{"compound": "TiNbSi4", "space_group": "Amm2", "system": "(010) surface, 5.3 Å film", "method": "DFT (PBEsol)", "density of states within about 0.2 eV of the Fermi level [states/eV per atom]": 0.680}
{"compound": "TaMoN2", "space_group": "P-3m1", "method": "DFT (PBEsol)", "density of states within about 0.2 eV of the Fermi level [states/eV per atom]": 0.397, "mean Fermi velocity [10⁵ m/s]": 6.083}
{"compound": "InGaNSb(11-20)", "space_group": "R3m", "system": "film 5.8 angstroms in thickness", "method": "DFT-LDA", "remark": "doubtful", "density of states within about 0.2 eV of the Fermi level [states/eV per atom]": 0.149}
{"compound": "NaCl-type SnAs(001)", "system": "film 17.1 angstroms in thickness", "method": "WC", "remark": "doubtful", "density of states within about 0.2 eV of the Fermi level [states/eV per atom]": 0.503}
{"compound": "L11 NiCu(10-10)", "system": "film 5.0 angstroms in thickness", "method": "vdW-DF-C09", "density of states within about 0.2 eV of the Fermi level [states/eV per atom]": 1.336}
{"compound": "Pt2Mo-type VNi2", "space_group": "Immm", "method": "DFT-LDA", "density of states within about 0.2 eV of the Fermi level [states/eV per atom]": 0.807, "mean Fermi velocity [10⁵ m/s]": 3.659}
{"compound": "MoP(11-20)", "space_group": "P63/mmc", "system": "film 12.9 angstroms in thickness", "method": "r2SCAN meta-GGA", "density of states within about 0.2 eV of the Fermi level [states/eV per atom]": 0.539}
{"compound": "ε-TaN(10-10)", "space_group": "P-62m", "system": "film 7.5 angstroms in thickness", "method": "DFT (PBEsol)", "density of states within about 0.2 eV of the Fermi level [states/eV per atom]": 0.385}
{"compound": "Cu3Au-type PdCu3(111)", "system": "film 4.3 angstroms in thickness", "method": "WC", "density of states within about 0.2 eV of the Fermi level [states/eV per atom]": 0.445}
{"compound": "CoAg2Cu(010)", "space_group": "C2/m", "system": "film 5.4 angstroms in thickness", "method": "DFT (PBEsol)", "density of states within about 0.2 eV of the Fermi level [states/eV per atom]": 0.958, "spin polarisation near the Fermi level [%]": -60.14, "largest spin moment on one atom [μB]": 1.770}
{"compound": "InMnPCl", "space_group": "R3m", "system": "sheet, 2 layers", "method": "rev-vdW-DF2", "density of states within about 0.2 eV of the Fermi level [states/eV per atom]": 0.604, "spin polarisation near the Fermi level [%]": -50.39, "largest spin moment on one atom [μB]": 2.787}
{"compound": "ThTl3", "system": "(111) film, about 11 Å thick, with La for the outermost Th", "method": "DFT-LDA", "remark": "doubtful", "density of states within about 0.2 eV of the Fermi level [states/eV per atom]": 0.648}
{"compound": "LaCuAl3", "space_group": "I4mm", "system": "(100) surface, 4.3 Å film", "method": "DFT (PBEsol)", "density of states within about 0.2 eV of the Fermi level [states/eV per atom]": 0.706}
{"compound": "MgSb2(010)", "space_group": "P21/m", "system": "film 10.1 angstroms in thickness", "method": "DFT (PBEsol)", "density of states within about 0.2 eV of the Fermi level [states/eV per atom]": 0.261}
{"compound": "YbTe", "system": "(001) thin film, ≈12 Å thick, Yb → Cd substitution at the outermost Yb sites", "method": "DFT (PBEsol)", "remark": "doubtful", "density of states within about 0.2 eV of the Fermi level [states/eV per atom]": 4.702}
{"compound": "MnP-type PtSi(010)", "system": "film 3.6 angstroms in thickness", "method": "DFT (PBE)", "density of states within about 0.2 eV of the Fermi level [states/eV per atom]": 0.605}
{"compound": "Li2ZnGe", "space_group": "F-43m", "system": "(110) surface, 4.3 Å film", "method": "DFT (PBE)", "remark": "doubtful", "density of states within about 0.2 eV of the Fermi level [states/eV per atom]": 0.125}
{"compound": "NbMoS4", "space_group": "Cm", "system": "two-dimensional crystal, 2L", "method": "PBE+D3(BJ)", "density of states within about 0.2 eV of the Fermi level [states/eV per atom]": 0.522}
{"compound": "tr3-CaSi2(10-11)", "system": "film 16.1 angstroms in thickness", "method": "r2SCAN meta-GGA", "density of states within about 0.2 eV of the Fermi level [states/eV per atom]": 0.321}
{"compound": "delta-WN", "space_group": "P-6m2", "method": "DFT (PBEsol)", "density of states within about 0.2 eV of the Fermi level [states/eV per atom]": 0.501, "mean Fermi velocity [10⁵ m/s]": 7.222}
{"compound": "IrO2", "system": "(100) thin film, ≈11 Å thick, O → S substitution at the outermost O sites", "method": "RPBE", "density of states within about 0.2 eV of the Fermi level [states/eV per atom]": 0.624}
{"compound": "NbSSe", "space_group": "P-3m1", "system": "two-dimensional crystal, 2L", "method": "DFT-LDA", "density of states within about 0.2 eV of the Fermi level [states/eV per atom]": 0.868}
{"compound": "MnP", "system": "(001) thin film, thickness ≈ 9 Å", "method": "DFT-LDA", "remark": "doubtful: a missing or small moment may come from starting with too little spin, or none", "density of states within about 0.2 eV of the Fermi level [states/eV per atom]": 1.291}
{"compound": "PtPdSi2(010)", "space_group": "Pmc21", "system": "film 5.9 angstroms in thickness", "method": "DFT (PBE)", "density of states within about 0.2 eV of the Fermi level [states/eV per atom]": 0.522}
{"compound": "RhCo(11-20)", "space_group": "R-3m", "system": "film 4.0 angstroms in thickness", "method": "DFT (PBE)", "density of states within about 0.2 eV of the Fermi level [states/eV per atom]": 1.740, "spin polarisation near the Fermi level [%]": -30.16, "largest spin moment on one atom [μB]": 2.041}
{"compound": "rock-salt NbC", "space_group": "Fm-3m", "method": "DFT (PBE)", "density of states within about 0.2 eV of the Fermi level [states/eV per atom]": 0.361, "mean Fermi velocity [10⁵ m/s]": 8.148}
{"compound": "RbC8", "space_group": "P6/mmm", "method": "DFT-LDA", "density of states within about 0.2 eV of the Fermi level [states/eV per atom]": 0.233}
{"compound": "Fe3Co", "space_group": "Cmmm", "method": "DFT (PBEsol)", "density of states within about 0.2 eV of the Fermi level [states/eV per atom]": 0.745, "mean Fermi velocity [10⁵ m/s]": 3.503, "spin polarisation near the Fermi level [%]": -17.72, "largest spin moment on one atom [μB]": 2.516}
{"compound": "Au2InGa2", "system": "(0001) film, about 13 Å thick (on the ordered crystal's own axes), with Ge for the outermost Ga", "method": "DFT (PBEsol)", "density of states within about 0.2 eV of the Fermi level [states/eV per atom]": 0.447}
{"compound": "PdTe", "system": "(11-20) film, about 10 Å thick, with Ni for the outermost Pd", "method": "DFT (PBE)", "density of states within about 0.2 eV of the Fermi level [states/eV per atom]": 0.611}
{"compound": "AuCuSn8(010)", "space_group": "C222", "system": "film 11.8 angstroms in thickness", "method": "DFT (PBE)", "remark": "doubtful", "density of states within about 0.2 eV of the Fermi level [states/eV per atom]": 0.527}
{"compound": "MgPtO2(11-20)", "space_group": "R-3m", "system": "film 7.4 angstroms in thickness", "method": "WC", "density of states within about 0.2 eV of the Fermi level [states/eV per atom]": 0.906}